[r2SCAN+rVV10] Sc-substituted wurtzite AlN (33.3% cation-site substitution), (0001) thin film under -2% biaxial strain, one quasirandom Al₃₂Sc₁₆N₄₈ supercell, monodomain state (remark: not checked against measurements): e33 = 1.81 C m⁻², e31 = -0.78 C m⁻², e15 = -0.40 C m⁻², piezoelectric modulus e31,f of a laterally clamped film = -1.72 C m⁻²
[PBE0-D3(BJ)//ωB97X-D3(BJ)] gaseous Al(MeCp), name: (methylcyclopentadienyl)aluminium (remark: not checked against measurements): ionisation energy (vertical) = 7.70 eV, adiabatic IP = 7.33 eV
[a collision-limit estimate on ωB97M-V//PBE0-D3(BJ)] gas-phase reaction Ti(SiH3)Cl3 → TiCl3 + SiH3 (remark: not checked against measurements): log10(k∞,max/s⁻¹) at 200 °C = 1.0, log10(k∞,max/s⁻¹) at 300 °C = 3.9, log10(k∞,max/s⁻¹) at 400 °C = 6.0
[DD-PBE0 on HSE06 geometries] hexagonal boron nitride, H–H defect pair (Hᵢ–Hᵢ), at the measured lattice, charge -1, spin 1/2, about C2h symmetry, nucleus: N with 3 B at 1.44 to 1.45 Å, 3.49 Å from the atom with the most spin, mean of 2 alike (remark: this charge is never the stable one): isotropic hyperfine parameter A_iso of ¹⁴N = 0.06 MHz, ¹⁴N anisotropic hyperfine constant b (A∥ = a + 2b) = 0.24 MHz, quadrupolar coupling constant C_Q for nitrogen-14 = -0.14 MHz, net spin within the atom's Voronoi cell = 0.004 electrons